Crystal, Space group, System, Theory, Substitution energy [eV]
Hg5S4Te, I-4m2, "P substituting for Te, 1 in 5", PBEsol, 0.8